Simulation summary

We ran r2SCAN + T-matrix and Boltzmann transport on sodium at an interstitial site in 4H-SiC (4H polytype, +1 charge state, defect concentration 1×10²⁰ cm⁻³, free-carrier scattering neglected, directionally averaged) (remark: this method missed its lab check on dopants that give free carriers; the defect's scattering is probably a little low) and found that its phonon thermal conductivity kph at 300 K for a Casimir length of 20 nm is 25.1 W/mK, its phonon thermal conductivity kph at 300 K for a Casimir length of 100 nm is 60.0 W/mK and its phonon thermal conductivity kph at 300 K for a Casimir length of 1000 nm is 141 W/mK.